DFT results

Formula & System & Functional & Nearest-neighbor distance from adsorbate Ru to surface Ru [Å] & Minimum bond length from adsorbed-species carbon to surface ruthenium [Å] & Longest Ru-C bond length in the adsorbate [Å] & Maximum C-C bond length within the adsorbate [Å] \\
\hline
Ru(CH2C(CH)CH2)(C6H6) adsorbed on Ru(0001) precovered with 12.6 O per nm² & 1.59 nm² cell & rev-vdW-DF2 & 2.66 & 2.14 & 2.28 & 1.46 \\